With r2SCAN+rVV10//rev-vdW-DF2, we obtain for MoO2(C2H4)Br(ads) → MoO2Br(ads) + C2H4(ads) on Mo(110) (remark: this method puts whole depositions too far uphill) a reaction energy (each species adsorbed separately) of -0.17 eV. Calculations on an O atom (bonded to 4 Hf at 2.06 to 2.81 Å; 4.6 Å into the monoclinic HfO2(010) from the electrode's outer plane) in a stack of metal-insulator-metal stack of monoclinic (010) HfO2 with (001) TiN electrodes and an additional oxygen dose of 7.5 × 10¹⁴ atoms/cm² with LAK ΔSCF on r2SCAN geometries (remark: atoms' shifts narrowly missed their lab check; one small model of the interface; the oxide's binding energies are probably too high) yield a core-level O 1s binding energy (from the Fermi level, calibrated to one measured line) of 530.60 eV. With RPBE-D3//r2SCAN+rVV10, we obtain for AlMe2Cl adsorbed on bare monoclinic HfO2(001) (molecularly adsorbed at 0.95 per nm²) (remark: not checked against measurements; counts from the monomer, though the vapour can be largely dimers; the surface is metastable, as it has a lower form; a bond of the surface opens) an adsorption energy (negative if bound) of -2.68 eV. With HSE06 on r2SCAN geometries, we obtain for the I1 stacking fault on (0001) in AlN [P63mc] (under 3% tensile strain along the plane's normal, counting the work against that constant stress) (remark: not checked against measurements) a fault energy of 80.8 mJ/m². Calculations on reacted trisilylamine (split into H8NSi3 (on Si) and H (on Si)) on bare Si(100) p(2×2) surface with tilted dimers (adsorbate coverage of 0.85 per nm²) with r2SCAN on r2SCAN+rVV10 geometries (remark: other products may be lower) yield a shift of the vacuum level by the adsorbate (relative to the adsorbate-free surface) of -0.68 eV. With r2SCAN-D4//ωB97X-D3(BJ), we obtain for the reaction OsF3(g) + e⁻ → OsF2⁻(g) + F(g) (remark: not checked against measurements) a thermochemical threshold energy at 0 K of 1.77 eV. With DFT (r2SCAN), we obtain for an O atom (bonded to 1 In and 2 Ga; 3.70 Å from the defect) at an O vacancy holding one H (charge +1; as H on metal; the missing O was bonded to 2 In and 1 Ga; nearest metals In at 1.8 Å, In at 2.0 Å, Ga at 2.8 Å, In at 3.6 Å and Ga at 3.7 Å) in amorphous In-Ga oxide (In:Ga = 1:1) (remark: such values missed their lab check; a learned potential made the glass; includes a lasting rearrangement of the glass) a quadrupole coupling C_Q of ¹⁷O of 4.68 MHz and a field-gradient asymmetry η of 0.44. Calculations on an N vacancy near the interface of pseudomorphic Al0.25Ga0.75N on GaN(0001) (1.6 Å inside GaN from its Ga-polar (0001) interface with Al0.25Ga0.75N (interface 1), bonded to 4 Ga) with hybrid DFT (HSE06) (remark: one site in one model; a metastable level; this method missed its lab check) yield a vertical level above valence band of GaN (charge +2 to +1) of 1.35 eV, a relaxation energy after the vertical transition (charge +2 to +1) of 0.94 eV, a vertical level above valence band of GaN (charge +1 to +2) of -0.24 eV, a relaxation energy after the vertical transition (charge +1 to +2) of 0.65 eV and a mass-weighted displacement ΔQ between the charge states (+2/+1) of 3.6 amu^½ Å. With HSE06 on r2SCAN geometries, we obtain for a Zn atom (bonded to 3 O and 1 H; to 4 O without the defect; 1.83 Å from the defect) at an O vacancy holding one H (charge +1; as H on metal; the missing O was bonded to 2 Ga and 2 Zn; nearest metals Ga at 1.8 Å, Zn at 2.0 Å, Ga at 2.5 Å, Zn at 2.7 Å and Zn at 2.9 Å) in a-Ga-Zn-O (cation ratio Ga:Zn = 1:1) (remark: such values missed their lab check; a learned potential made the glass) a quadrupole coupling C_Q of ⁶⁷Zn of 29.3 MHz. Calculations on the reaction CH2C(CH2)CHO* + O* → CH2C(CH2)CO* + OH* on Ru(0001) with harmonic transition-state theory on RPBE//rev-vdW-DF2 yield a log10 of the forward rate constant in s⁻¹ (200 °C, per site at unit coverages) of -1.8, a log10 of the forward rate constant in s⁻¹ (300 °C, per site at unit coverages) of 0.9, a log10 of the forward rate constant in s⁻¹ (400 °C, per site at unit coverages) of 2.8 and a log10 of the backward rate constant in s⁻¹ (300 °C, per site at unit coverages) of 4.2. Calculations on the gas-phase reaction InCl2(OSiH3) → InCl2 + OSiH3 with a collision-limit estimate on ωB97M-V//PBE0-D3(BJ) (remark: not checked against measurements) yield a log10 of an upper bound on the high-pressure rate constant in s⁻¹ (200 °C) of -20.9, a log10 of an upper bound on the high-pressure rate constant in s⁻¹ (300 °C) of -14.0 and a log10 of an upper bound on the high-pressure rate constant in s⁻¹ (400 °C) of -9.1. With scalar-relativistic r2SCAN, we obtain for the isolated neutral Cl–Hf diatomic system (lowest-energy state found, with respect to the isolated atoms) (remark: not checked against measurements) an interaction energy (0.7 Å apart) of 533.4 eV, an interaction energy (0.8 Å apart) of 327.7 eV and an interaction energy (0.9 Å apart) of 204.1 eV. Calculations on the aqueous cleavage of the Y-O bond of Y(OH)F(H2O)-OY(OH)2(H2O) (a cluster model of Y2O3) by H2O2 (keeping its O-O bond) (3 further explicit waters, etchant at 1 mol/L, a path on which the metal first binds the new group) with r2SCAN-D4/SMD//B3LYP-D4 (remark: this method missed its lab check; includes the metal's uptake of water; the metal may hold too few waters; forms with a further bridge, which can be much lower, were left out) yield a Gibbs energy of the reactant complex relative to the separated reactants (25 °C) of -66.0 kJ/mol, a Gibbs energy of the first transition state relative to the separated reactants (Y-O forms and H transfer, 25 °C) of -53.6 kJ/mol, a Gibbs energy of the intermediate relative to the separated reactants (with the bond whole and a new group other than water on the metal, 25 °C) of -96.9 kJ/mol, a Gibbs energy of the second transition state relative to the separated reactants (Y-O breaks, 25 °C) of -64.3 kJ/mol and a Gibbs energy of the product complex relative to the separated reactants (25 °C) of -73.1 kJ/mol. Calculations on a 5-atom Cu cluster on monolayer 1T-HfS2 (unreacted with the surface) with DFT (PBEsol) (remark: the same calculation in r2SCAN+rVV10 missed its lab check; the flat form isn't level) yield an energy of the heaped or upright form less the flat-lying form of -0.37 eV. Calculations on rhombohedral YNi12B6 [R-3m, no. 166] (structure optimized with r2SCAN) with r2SCAN with spin–orbit coupling + Boltzmann transport with a constant mean free path (remark: not checked against measurements) yield a transverse orbital magnetoresistance Δρ/ρ (averaged over three axes, with field times mean free path at 100 T nm) of 2.1 %, a transverse orbital magnetoresistance Δρ/ρ (averaged over three axes, with field times mean free path at 1000 T nm) of 50 %, a longitudinal orbital magnetoresistance Δρ/ρ (averaged over three axes, with field times mean free path at 100 T nm) of 0.95 % and a longitudinal orbital magnetoresistance Δρ/ρ (averaged over three axes, with field times mean free path at 1000 T nm) of 21 %. Calculations on AlH3Br* → AlH2Br* + H* on W(110) with RPBE//rev-vdW-DF2 yield an activation barrier from the adsorbed reactant of 0.04 eV. Calculations on a Mo atom (bonded to 6 S at 2.39 to 2.40 Å; 3.1 Å into the monolayer MoS2 from the interface) in a stack of amorphous HfO2 film on a monolayer of MoS2 with HSE06 on HSE06+D3(BJ) geometries (remark: one small model of the interface) yield an intrinsic-atomic-orbital (IAO) charge of Mo (ground state) of 0.41 e. Calculations on the gas-phase dissociation ZrCp(NH2) → Zr(NH2) + Cp with r2SCAN-D4//ωB97X-D3(BJ) (remark: not checked against measurements; a ground state's spin is unsure) yield a bond dissociation energy at 0 K of 4.56 eV. Calculations on the aqueous oxidation of the Si-H bond of Si(SiH3)F2-H (a cluster model of silicon) by peracetic acid (3 further explicit waters, etchant at 1 mol/L, multistep oxidation) with LC-ωPBE-D3(BJ)/SMD//B3LYP-D4 (remark: this method missed its lab check; the change with temperature is unreliable) yield a log10 of the Eyring rate per bond in s⁻¹ (80 °C, 1 mol/L of etchant) of -2.4. Calculations on a surface O atom (bonded to Zn and Ga, and to Mo of the adsorbate; 0.6 Å below the adsorbate-free surface's top heavy atom) beside reacted MoO2Cl2 (split into ClMoO2 (on O) and Cl (on Ga)) on amorphous InGaZnO4 with 6.9 OH per nm² (coverage 0.86 per nm²) with HSE06 ΔSCF on r2SCAN+rVV10 geometries (remark: its lab check passed, but had no case like this; one small patch, and a learned potential made the glass; the surface is metastable, as it has a lower form; other products may be lower) yield a core-level O 1s binding energy (from the vacuum level of the adsorbate-free surface, calibrated to one measured line) of 536.36 eV and a core-level O 1s binding-energy shift (relative to the substrate's own line) of 1.82 eV. Calculations on a free-standing (10-10) film of 4 cation layers cut from hexagonal (P-3m1) La2O3 (indexed on a 3.9 × 3.9 × 6.1 Å cell, bare) with r2SCAN+rVV10 (remark: not checked against measurements; it may have no barrier to the lower form; only metastable) yield a surface energy (mean of both faces) of 1.65 J/m2, an energy relative to the bulk hexagonal (P-3m1) phase of 612.8 meV per cation, an energy above the lowest structure found for this film of 41 meV per cation and a magnitude of the difference between its faces' vacuum levels of 0.03 eV. Calculations on the gas-phase reaction AlMeCl2(NMe3) → AlMeCl2 + NMe3 with a collision-limit estimate on CCSD(T)//PBE0-D3(BJ) (remark: not checked against measurements) yield a log10 of an upper bound on the high-pressure rate constant in s⁻¹ (200 °C) of 1.3, a log10 of an upper bound on the high-pressure rate constant in s⁻¹ (300 °C) of 4.3 and a log10 of an upper bound on the high-pressure rate constant in s⁻¹ (400 °C) of 6.4. Calculations on stepped Rh(211) with one Rh atom at a depth of 0.7 Å replaced by Ru with rev-vdW-DF2 yield a height of Ru above the clean surface's top atoms of -0.78 Å, a displacement of Ru from the lattice site of 0.07 Å, a distance from Ru to the nearest Rh of 2.59 Å, a Bader charge of Ru of 0.20 e and a largest displacement of a host atom of 0.03 Å. Calculations on PH3 adsorbed on non-crystalline Al2O3 with 7.2 surface OH groups per square nanometer (surface cell area 1.11 nm², p = 10 Pa) with transition-state theory on HSE06-D3(BJ)//r2SCAN+rVV10 (remark: not checked against measurements; includes a surface proton's move; one patch of a glass that a learned potential made; the slab has a lower form) yield a log10 of the equilibrium fractional coverage by the intact molecule, ignoring reactions (250 °C) of -5.7.